| formula | system | theory | remark | ΔE‡ (relative to the separated gas molecule and glass) [eV] | activation energy relative to the molecule's lowest-energy state next to the bond [eV] |
|---|---|---|---|---|---|
| GeSe in the amorphous state | reaction Ge-Se + H2 → Ge-H + H-Se of one molecule with one Ge-Se bond, scissile bond of 2.4 Å chosen to give a low-energy product, attacked Ge center 4-fold coordinated by Se, departing Se 2-fold by Ge with a bond angle of 94° | r2SCAN+rVV10 | barely checked against measurements; a learned potential made the glass; probably about 0.2 eV too low, to judge by coupled cluster on molecules | 1.77 | 1.59 |